* Sc₂IrCuIn₄ (Amm2): r2SCAN average partial charge on scandium by Bader partitioning 1.55 e, average partial charge on iridium by Bader partitioning -1.78 e, average partial charge on copper by Bader partitioning -0.86 e, average partial charge on indium by Bader partitioning -0.11 e
* Sc3Ni2Ir (P-3m1): r2SCAN average partial charge on scandium by Bader partitioning 1.54 e, average partial charge on nickel by Bader partitioning -1.20 e, average partial charge on iridium by Bader partitioning -2.22 e
* Mn5Si2 (P41212): r2SCAN average partial charge on manganese by Bader partitioning 0.28 e, average partial charge on silicon by Bader partitioning -0.70 e
* C12H14Cl2N2O8 (P-1): r2SCAN+rVV10 average partial charge on carbon by Bader partitioning 0.22 e, average partial charge on hydrogen by Bader partitioning 0.14 e, average partial charge on oxygen by Bader partitioning -1.06 e, average partial charge on nitrogen by Bader partitioning -1.34 e, average partial charge on chlorine by Bader partitioning 3.30 e
* Ba₁₂Ag₆Au (R-3): r2SCAN average partial charge on barium by Bader partitioning 1.00 e, average partial charge on silver by Bader partitioning -1.68 e, average partial charge on gold by Bader partitioning -1.87 e
* CsP₂IO₈ (C2/m): r2SCAN average partial charge on cesium by Bader partitioning 0.93 e, average partial charge on phosphorus by Bader partitioning 3.84 e, average partial charge on iodine by Bader partitioning 2.83 e, average partial charge on oxygen by Bader partitioning -1.43 e
* Sr₃InAlSn₂ (Imm2): r2SCAN average partial charge on strontium by Bader partitioning 1.36 e, average partial charge on indium by Bader partitioning -1.04 e, average partial charge on aluminum by Bader partitioning 0.44 e, average partial charge on tin by Bader partitioning -1.74 e
* Pd₅Zn₂P (Pbam): r2SCAN average partial charge on palladium by Bader partitioning -0.21 e, average partial charge on zinc by Bader partitioning 0.52 e, average partial charge on phosphorus by Bader partitioning 0.03 e